At the a learned potential, on a structure that it relaxed and DFT didn't level, Ti₈N₅ [P4̄m2] (partner: sapphire(0001)) shows a work of adhesion to sapphire(0001) by a learned potential, on a structure that it relaxed and DFT didn't of 2.14 J/m² and a wetting ratio with sapphire(0001) by a learned potential, on a structure that it relaxed and DFT didn't of 0.38.